the reaction MoO2(NH)Cl* → MoO2Cl* + NH* on Mo/N-terminated β-Mo2N(001)
functional: harmonic transition-state theory on r2SCAN+rVV10//rev-vdW-DF2
remark: the same calculation in rev-vdW-DF2 missed its lab check on barriers
log10 of the reverse rate coefficient in s⁻¹ per surface site at 300 °C, for unit coverages of the reacting species: 5.0

reaction Ir(MeCp)(cod)* + H* → Ir(cod)* + MeCpH* on Ir(211), MeCpH: 1-methylcyclopentadiene, cod: 1,5-cyclooctadiene
functional: harmonic transition-state theory on rev-vdW-DF2
remark: this method missed its lab check on barriers; a much lower path may exist
log10 of the forward rate constant in site⁻¹ s⁻¹ at 200 °C and unit coverages: -2.0
log10 of the forward rate constant in site⁻¹ s⁻¹ at 300 °C and unit coverages: 0.8
log10 of the forward rate constant in site⁻¹ s⁻¹ at 400 °C and unit coverages: 2.7
log10 of the reverse rate coefficient in s⁻¹ per surface site at 300 °C, for unit coverages of the reacting species: -10.1

BeTe [F-43m], slip by 1/2[1-10] on (111), in the glide set
functional: PBEsol on r2SCAN geometries
remark: not checked against measurements
unstable stacking fault energy γ$_{usf}$ with in-plane relaxation also allowed: 919 mJ/m²

amorphous InZnO_x (In/Zn = 2/1), O atom (of those within 4 Å) whose 1s level changes most at an O vacancy holding one H (charge -1; with two electrons trapped on metals)
functional: LAK on r2SCAN geometries
remark: such values missed their lab check; a learned potential made the glass; most sites may ionize in a larger cell; some sites aren't minima in HSE06; most sites include a lasting rearrangement of the glass; most sites are probably less stable than at charge +1
absolute value of C_Q(¹⁷O), averaged over 4 sites: 3.46 MHz
minimum absolute nuclear quadrupole coupling constant C_Q of oxygen-17 among 4 sites: 2.59 MHz
unsigned ¹⁷O QCC (C_Q), max. over 4 sites: 4.79 MHz
site-to-site variation in the absolute ¹⁷O quadrupole coupling constant C_Q (1σ, 4 sites): 0.99 MHz